formula & space group & method & hot-hole polar optical phonon emission time [fs] & Fröhlich cooling rate of a hot hole [eV/ps] & effective mass of hot holes [m0] & Pekar factor 1/ε$_∞$ − 1/ε_0 for hot-carrier cooling \\
\hline
ZnSe$_6$ & C2 & r²SCAN & 26.3 & 0.397 & 0.752 & 0.0215 \\